Calculated properties

compound	symmetry	theory	result
Cr2 K2 Ni1 Se6	#12	r²SCAN	electron density of states mass 6.7 m_e; effective density of conduction states at 300 K 4.4e+20 per cm³; distance to the next conduction band of its spin 0.00 eV; hole mass 0.93 m_e; hole density of states mass 1.9 m_e; effective density of valence states at 300 K 6.4e+19 per cm³
C6H14ClNO5	#4	r²SCAN+rVV10	electron density of states mass 3.8 m_e; effective density of conduction states at 300 K 1.9e+20 per cm³; distance to the next conduction band 0.19 eV; hole mass 17 m_e; hole density of states mass 17 m_e; effective density of valence states at 300 K 1.7e+21 per cm³
VBrCl2	P-1	r²SCAN+U+rVV10	electron density of states mass 27 m_e; effective density of conduction states at 300 K 3.5e+21 per cm³; distance to the next conduction band of its spin 0.00 eV; hole mass 5.1 m_e; hole density of states mass 8.3 m_e; effective density of valence states at 300 K 6e+20 per cm³
Ba5 Ge1 Sb2	#62	r²SCAN+rVV10	electron density of states mass 1.4 m_e; effective density of conduction states at 300 K 4e+19 per cm³; distance to the next conduction band 0.00 eV; hole mass 1.2 m_e; hole density of states mass 1.9 m_e; effective density of valence states at 300 K 6.7e+19 per cm³